Calculations on the reaction SiCl2F* → SiClF* + Cl* on Ni/Si-terminated NiSi(111) with harmonic transition-state theory on rev-vdW-DF2 (remark: this method missed its lab check on barriers) yield a log10 of the forward rate coefficient in s⁻¹ at 200 °C of 10.6, a log10 of the forward rate coefficient in s⁻¹ at 300 °C of 10.9, a log10 of the forward rate coefficient in s⁻¹ at 400 °C of 11.2 and a log10 of the reverse rate coefficient in s⁻¹ per surface site at 300 °C, for unit coverages of the reacting species of 6.0.
With harmonic transition-state theory on r²SCAN+rVV10//rev-vdW-DF2, we obtain for cleavage of CHCHCH* into C2H2* and CH* on IrSi(011) terminated by Si (axis convention b < a < c) (remark: the same calculation in rev-vdW-DF2 missed its lab check on barriers) a log10 of the forward rate coefficient in s⁻¹ at 200 °C of -6.9, a log10 of the forward rate coefficient in s⁻¹ at 300 °C of -3.5, a log10 of the forward rate coefficient in s⁻¹ at 400 °C of -1.0 and a log10 of the reverse rate coefficient in s⁻¹ per surface site at 300 °C, for unit coverages of the reacting species of 6.8.
With harmonic transition-state theory on r²SCAN+rVV10//rev-vdW-DF2, we obtain for PF2O* dissociation to PF2* + O* at the (110) surface of molybdenum (remark: the same calculation in rev-vdW-DF2 missed its lab check on barriers) a log10 of the forward rate coefficient in s⁻¹ at 200 °C of 6.9, a log10 of the forward rate coefficient in s⁻¹ at 300 °C of 8.0, a log10 of the forward rate coefficient in s⁻¹ at 400 °C of 8.8 and a log10 of the reverse rate coefficient in s⁻¹ per surface site at 300 °C, for unit coverages of the reacting species of 0.0.
Calculations on CHCHC(O)CHCCHC* + O* → CCHC(O)CHCCHC* + OH* on Ru(0001) with harmonic transition-state theory on optB88-vdW//rev-vdW-DF2 (remark: the same calculation in rev-vdW-DF2 missed its lab check on barriers) yield a log10 of the forward rate constant in s⁻¹ at 200 °C, per site at unit coverages of -1.4, a log10 of the forward rate constant in s⁻¹ at 300 °C, per site at unit coverages of 1.2, a log10 of the forward rate constant in s⁻¹ at 400 °C, per site at unit coverages of 3.1 and a log10 of the reverse rate coefficient in s⁻¹ per surface site at 300 °C, for unit coverages of the reacting species of 4.1.
Calculations on the reaction Mo(NH2)F3* → MoF3* + NH2* on Mo/N-terminated β-Mo2N(001) with harmonic transition-state theory on rev-vdW-DF2 (remark: this method missed its lab check on barriers) yield a log10 of the forward rate coefficient in s⁻¹ at 200 °C of 1.0, a log10 of the forward rate coefficient in s⁻¹ at 300 °C of 3.2, a log10 of the forward rate coefficient in s⁻¹ at 400 °C of 4.8 and a log10 of the reverse rate coefficient in s⁻¹ per surface site at 300 °C, for unit coverages of the reacting species of 8.7.
Calculations on the reaction Ni(dmap)* + H* → Ni* + Hdmap* on Al/Ni-terminated NiAl(110) (Hdmap: 1-dimethylamino-2-propanol, dmap: 1-dimethylamino-2-propoxide) with harmonic transition-state theory on r²SCAN+rVV10//rev-vdW-DF2 (remark: the same calculation in rev-vdW-DF2 missed its lab check on barriers) yield a log10 of the forward rate constant in s⁻¹ at 200 °C, per site at unit coverages of -7.3, a log10 of the forward rate constant in s⁻¹ at 300 °C, per site at unit coverages of -3.8, a log10 of the forward rate constant in s⁻¹ at 400 °C, per site at unit coverages of -1.3 and a log10 of the reverse rate coefficient in s⁻¹ per surface site at 300 °C, for unit coverages of the reacting species of 9.9.
With harmonic transition-state theory on optB88-vdW//rev-vdW-DF2, we obtain for the reaction Ni(CH2CHCH2)(Cp)* → Ni(Cp)* + CH2CHCH2* on Ni-terminated δ-Ni2Si(100) (axes b < a < c) (remark: the same calculation in rev-vdW-DF2 missed its lab check on barriers; the saddle is mainly another motion than the bond's breaking) a log10 of the forward rate coefficient in s⁻¹ at 200 °C of 11.4, a log10 of the forward rate coefficient in s⁻¹ at 300 °C of 11.7, a log10 of the forward rate coefficient in s⁻¹ at 400 °C of 11.9, a log10 of the reverse rate coefficient in s⁻¹ per surface site at 300 °C, for unit coverages of the reacting species of 6.6 and a reactive sticking coefficient at 300 °C (log10) of 0.0.
Calculations on the reaction CH2CCH* → CHCCH* + H* on Si-terminated hexagonal MoSi2(10-11) with harmonic transition-state theory on r²SCAN+rVV10//rev-vdW-DF2 (remark: the same calculation in rev-vdW-DF2 missed its lab check on barriers) yield a log10 of the forward rate coefficient in s⁻¹ at 200 °C of 7.5, a log10 of the forward rate coefficient in s⁻¹ at 300 °C of 8.4, a log10 of the forward rate coefficient in s⁻¹ at 400 °C of 9.1 and a log10 of the reverse rate coefficient in s⁻¹ per surface site at 300 °C, for unit coverages of the reacting species of 5.6.